Simulation summary

compound  symmetry  system  theory  defect formation energy [eV]
BaPtIn5  P4/mmm  neutral Ba vacancy, 28-atom cell, from the pure elements  MACE-MPA-0 (machine-learned potential)  1.94
RbMg4Sb3  R-3m  neutral Rb interstitial, 32-atom cell, from the pure elements  MACE-MPA-0+D3(BJ) (machine-learned potential)  1.36